Calculated properties

crystal; system; method; remark; result
aqueous cleavage of the Si-O bond of Si(OH)2F-OH by F⁻ with NH4⁺; extra explicit H2O: 3, etchant: 1 mol/L, preassociated, mechanism: associative; DLPNO-CCSD(T)/CBS//B3LYP-D4 plus ωB97M-V/SMD solvation; "this method missed its lab check; in ωB97M-V/SMD it lies below a neighboring minimum, so is no barrier from that side"; relative Gibbs energy of TS2 (2 H transfers, 25 °C, separated reactants = 0) 44.8 kJ mol⁻¹
H2SO5-induced oxidation in water of the Si–Ge linkage in a SiH(OH)2–GeH3 cluster representing SiGe; 3 extra waters included explicitly, relative to the preassociated etchant at 1 M, multistep oxidation path; ωB97M-V/C-PCM//B3LYP-D4; "this method missed its lab check; in ωB97M-V/SMD it lies below a neighboring minimum, so is no barrier from that side"; Gibbs free energy of the second transition state (H transfer) relative to the separated reactants at 25 °C 45.4 kJ mol⁻¹
aqueous-phase Si-Si bond-breaking reaction of HF2⁻ with SiH2-SiH2 in cyclic SiH2(SiH2)5 (a model compound for amorphous Si); 3 extra explicit H2O, [etchant] = 1 M, associative pathway; r²SCAN-D4/SMD//B3LYP-D4; "this method missed its lab check; no saddle was found, so a constrained structure stands in for it"; ΔG(TS2, Si–Si cleavage) vs. separated reactants at 25 °C 93.3 kJ mol⁻¹
aqueous oxidation of the Si-C bond in SiF3-CH2SiH3, a cluster model of SiC or SiCO, by H2O2 with F⁻; 3 extra waters included explicitly, relative to the preassociated etchant at 1 M, multistep oxidation path; PBE0-D3(BJ)/SMD//B3LYP-D4; "this method missed its lab check; in ωB97M-V/SMD it lies below a neighboring minimum, so is no barrier from that side"; ΔG‡ of TS2 measured from the separated reactants at 25 °C (Si–O formation with 2 H transfers) 50.1 kJ mol⁻¹
the aqueous cleavage of the Si-Ge bond of SiH-Ge at a corner of a ten-atom cage cut from silicon and capped with H, as on a (111) face, with Si elsewhere (a cluster model of SiGe) by HF2⁻; 3 further explicit waters, etchant at 1 mol/L, associative path; ωB97M-V/C-PCM//B3LYP-D4; "this method missed its lab check; no saddle was found, so a constrained structure stands in for it"; Gibbs free energy change ΔG on going from the separated reactants to the second TS (Si–Ge scission) at 25 °C 90.7 kJ mol⁻¹
the aqueous cleavage of the Si-O bond of Si(CH2OH)(OH)2-OSiH3 (a cluster model of a low-k film or a silane's monolayer) by HF with H3O⁺; 3 further explicit waters, etchant at 1 mol/L, its parts already together, associative path; PBE0-D3(BJ)/SMD//B3LYP-D4; "this method missed its lab check; in ωB97M-V/SMD it lies below a neighboring minimum, so is no barrier from that side"; "Gibbs free energy of the second transition state (H transfer) relative to the separated reactants at 25 °C 38.7 kJ mol⁻¹; ΔG(TS3, Si–O cleavage) vs. separated reactants at 25 °C 28.7 kJ mol⁻¹"
the aqueous cleavage of the Zr-N bond of Zr(OH)3-NH2 (a cluster model of the oxidised surface of a nitride of Zr) by HCl; 3 further explicit waters, etchant at 1 mol/L, its parts already together, a path on which the metal first binds the new group; LC-ωPBE-D3(BJ)/SMD//B3LYP-D4; "this method missed its lab check; includes the metal's uptake of water; the metal may hold too few waters"; ΔG of TS2 relative to the separated reactants (Zr–O formation and Zr–N cleavage, 25 °C) -86.8 kJ mol⁻¹
Si-O scission by HF2⁻(aq) in SiF3-OAl(OH)2(H2O) (Al silicate cluster); 3 extra explicit H2O, [etchant] = 1 M, associative pathway; r²SCAN-D4/SMD//B3LYP-D4; "this method missed its lab check; in ωB97M-V/SMD it lies below a neighboring minimum, so is no barrier from that side; includes the metal's uptake of water; the metal may hold too few waters; forms with a further bridge, which can be much lower, were left out"; relative Gibbs energy of TS2 (2 H transfers, 25 °C, separated reactants = 0) -42.2 kJ mol⁻¹
the aqueous cleavage of the Si-O bond of Si(OH)2-O in the ring Si(OH)2O(SiH2O)3 (a cluster model of SiO2) by HF; 3 further explicit waters, etchant at 1 mol/L, associative path; ωB97M-V/SMD//B3LYP-D4; "this method missed its lab check; in ωB97M-V/SMD it lies below a neighboring minimum, so is no barrier from that side"; Gibbs free energy of the second transition state (H transfer) relative to the separated reactants at 25 °C 31.1 kJ mol⁻¹
cleavage of the Ti–O bond by HF in water for the Ti(OH)F2-OTi(OH)3 cluster model of TiO2; 3 additional explicit waters, etchant concentration 1 mol/L, via initial coordination of the entering group to the metal; ωB97M-V/SMD//B3LYP-D4; "this method missed its lab check; no saddle was found, so a constrained structure stands in for it; includes the metal's uptake of water; the metal may hold too few waters; forms with a further bridge, which can be much lower, were left out"; Gibbs free energy change ΔG on going from the separated reactants to the second TS (Ti–O scission) at 25 °C -7.4 kJ mol⁻¹
reaction Si(OSiH3)2(OH)-OH + HF + H3PO4 (aq, Si-O cleavage, SiO2 cluster model); extra explicit H2O: 3, etchant: 1 mol/L, preassociated, mechanism: associative; r²SCAN-D4/SMD//B3LYP-D4; "this method missed its lab check; in ωB97M-V/SMD it lies below a neighboring minimum, so is no barrier from that side"; Gibbs free energy of the second transition state (H transfer) relative to the separated reactants at 25 °C 17.8 kJ mol⁻¹
aqueous cleavage of the Ge-Si bond of Ge(OH)2-Si on an edge of a ten-atom cage cut from silicon and capped with H, as on a (100) face, with Si elsewhere (a cluster model of SiGe) by HF; 3 extra explicit H2O, [etchant] = 1 M, associative pathway; ωB97M-V/SMD//B3LYP-D4; "this method missed its lab check; no saddle was found, so a constrained structure stands in for it"; Gibbs free energy change ΔG on going from the separated reactants to the second TS (Ge–Si scission) at 25 °C 125.3 kJ mol⁻¹
B-O bond-breaking reaction of water with the borosilicate glass model B(OH)2-OSi(OH)3 in aqueous solution; associative pathway in pure water, 4 extra explicit H2O; PBE0-D3(BJ)/SMD//B3LYP-D4; "this method missed its lab check; in ωB97M-V/SMD it lies below a neighboring minimum, so is no barrier from that side"; Gibbs free energy of the second transition state (H transfer) relative to the separated reactants at 25 °C 33.3 kJ mol⁻¹
the aqueous cleavage of the Y-O bond of YCl2(H2O)-OY(OH)2(H2O) (a cluster model of Y2O3) by HF with H3O⁺; 3 further explicit waters, etchant at 1 mol/L, its parts already together, a path on which the metal first binds the new group; ωB97M-V/SMD//B3LYP-D4; "this method missed its lab check; includes the metal's uptake of water; the metal may hold too few waters; forms with a further bridge, which can be much lower, were left out"; "Gibbs free energy change ΔG on going from the separated reactants to the second TS (Y–O scission) at 25 °C -197.1 kJ mol⁻¹; ΔG_PC relative to isolated reactants (T = 25 °C) -219.2 kJ mol⁻¹"
oxalic-acid wet-etch step cleaving the Al-N bond of Al(OH)2(H2O)-NHAl(OH)2(H2O), a cluster representing AlN, in water; 3 additional explicit waters, etchant concentration 1 mol/L, via initial coordination of the entering group to the metal; PBE0-D3(BJ)/SMD//B3LYP-D4; "this method missed its lab check; no saddle was found, so a constrained structure stands in for it; includes the metal's uptake of water; the metal may hold too few waters; forms with a further bridge, which can be much lower, were left out"; Gibbs free energy of TS2 (Al–O bond formation) relative to the separated reactants at 25 °C -27.2 kJ mol⁻¹
aqueous-phase Ge-O bond scission by HF in the SiGe oxide model cluster Ge(OH)3-OSiH3; 2 extra explicit H2O, [etchant] = 1 M, associative pathway; ωB97M-V/C-PCM//B3LYP-D4; "this method missed its lab check; in ωB97M-V/SMD it lies below a neighboring minimum, so is no barrier from that side"; Gibbs free energy of the second transition state (H transfer) relative to the separated reactants at 25 °C 23.4 kJ mol⁻¹